DFT results

Compound, System, Method, Remark, Result
gaseous InF2, name: indium difluoride, CCSD(T)//ωB97X-D3(BJ), not checked against measurements, IP_vert 10.07 eV; adiabatic ionization potential 9.01 eV; vertical electron affinity (VEA) 2.82 eV; adiabatic electron affinity (AEA) 3.22 eV; VDE (anion) 3.61 eV
gaseous RuBr2, name: ruthenium dibromide, B2GP-PLYP-D3(BJ)//ωB97X-D3(BJ), not checked against measurements, IP_vert 9.50 eV; vertical electron affinity (VEA) 2.74 eV; adiabatic electron affinity (AEA) 2.80 eV; VDE (anion) 2.86 eV
gaseous Sc(OH), name: hydroxoscandium, CCSD(T)//ωB97X-D3(BJ), "not checked against measurements; not a one-electron transition, so may not be a spectrum's first strong band", IP_vert 6.54 eV
gaseous Cu(allyl), name: (allyl)copper, r2SCAN-D4//ωB97X-D3(BJ), not checked against measurements, IP_vert 7.71 eV; adiabatic ionization potential 7.30 eV; vertical electron affinity (VEA) 0.73 eV; adiabatic electron affinity (rearranged anion) 0.79 eV; anion VDE (rearranged anion structure) 0.84 eV
gaseous SiI(OMe)2, name: iododimethoxosilicon, B2GP-PLYP-D3(BJ)//ωB97X-D3(BJ), not checked against measurements, IP_vert 7.74 eV; adiabatic ionization potential 6.45 eV; vertical electron affinity (VEA) 1.16 eV; adiabatic electron affinity (AEA) 2.28 eV; VDE (anion) 3.04 eV
gaseous SiClBrI, name: bromochloroiodosilyl radical, CCSD(T)//ωB97X-D3(BJ), not checked against measurements, IP_vert 8.48 eV; vertical electron affinity (VEA) 2.16 eV; adiabatic electron affinity (AEA) 3.12 eV; VDE (anion) 3.75 eV
gaseous W(CO)2(NO), name: dicarbonyl(nitrosyl)tungsten, CCSD(T)//ωB97X-D3(BJ), not checked against measurements, IP_vert 7.14 eV; adiabatic ionization potential 6.82 eV; vertical electron affinity (VEA) 1.83 eV
gaseous Fe(allyl)2, name: bis(allyl)iron, PBE0-D3(BJ)//ωB97X-D3(BJ), not checked against measurements, IP_vert 6.96 eV; adiabatic ionization energy (rearranged cation) 6.25 eV
gaseous VO(NH2)3, name: triamidooxovanadium, ωB97M-V//ωB97X-D3(BJ), not checked against measurements, IP_vert 8.93 eV; adiabatic ionization potential 8.52 eV
gaseous GeCl3(dmp), name: trichloro(3-dimethylaminopropyl)germane, ωB97M-V//ωB97X-D3(BJ), not checked against measurements, IP_vert 8.95 eV; adiabatic ionization potential 7.85 eV; adiabatic electron affinity (AEA) 1.27 eV; VDE (anion) 2.93 eV
gaseous Mo(PhEt), name: (ethylbenzene)molybdenum, PBE0-D3(BJ)//ωB97X-D3(BJ), not checked against measurements, IP_vert 5.66 eV; adiabatic ionization potential 5.67 eV; vertical electron affinity (VEA) 0.49 eV; adiabatic electron affinity (AEA) 0.54 eV; VDE (anion) 0.51 eV
gaseous Pt(PF3), name: (trifluorophosphine)platinum, r2SCAN-D4//ωB97X-D3(BJ), not checked against measurements, IP_vert 9.10 eV; adiabatic ionization potential 8.83 eV; vertical electron affinity (VEA) 1.20 eV; adiabatic electron affinity (AEA) 1.42 eV; VDE (anion) 1.59 eV
gaseous GeBr2I2, name: dibromodiiodogermane, B2GP-PLYP-D3(BJ)//ωB97X-D3(BJ), -, IP_vert 9.66 eV
gaseous Hguan, "name: N,N'-diisopropyl-N'',N''-dimethylguanidine", ωB97M-V//ωB97X-D3(BJ), -, IP_vert 7.96 eV; adiabatic ionization potential 7.14 eV
gaseous TaF5(OMe2), name: (dimethyl ether)pentafluorotantalum, r2SCAN-D4//ωB97X-D3(BJ), not checked against measurements, IP_vert 11.42 eV; adiabatic ionisation energy (cation relaxes to weakly associated fragments) 10.20 eV; adiabatic electron affinity (AEA) 0.16 eV; VDE (anion) 1.02 eV
gaseous CH4, name: methane, ωB97M-V//ωB97X-D3(BJ), -, IP_vert 14.16 eV; adiabatic ionization potential 12.47 eV